Ca6Au5P (Immm) was studied in DFT (r2SCAN), where its ρλ product along the least favorable axis equals 34.2 ×10⁻¹⁶ Ω m².
Ca2Pd5As2 (P4/mmm) was studied in DFT (r2SCAN), where its ρλ product along the least favorable axis equals 20.2 ×10⁻¹⁶ Ω m².
Within DFT (r2SCAN), MgCoP (Pnma) is found to have a ρλ product along the least favorable axis of 55.8 ×10⁻¹⁶ Ω m².
Within DFT (r2SCAN), Ba3AgZn3 (C2/m) is found to have a ρλ product along the least favorable axis of 45.4 ×10⁻¹⁶ Ω m².
Within DFT (r2SCAN), Ba3PtZn3 (C2/m) is found to have a ρλ product along the least favorable axis of 39.8 ×10⁻¹⁶ Ω m².
Mg2Co3MnS8 (R-3m) was studied in DFT (r2SCAN), where its ρλ product along the least favorable axis equals 79.5 ×10⁻¹⁶ Ω m² and its current spin polarization equals 78 %.
BaYSn2 (P4/mmm) was studied in DFT (r2SCAN), where its ρλ product along the least favorable axis equals 27.9 ×10⁻¹⁶ Ω m².
Hf6FeGa2 (P-62m) was studied in DFT (r2SCAN), where its ρλ product along the least favorable axis equals 31.1 ×10⁻¹⁶ Ω m².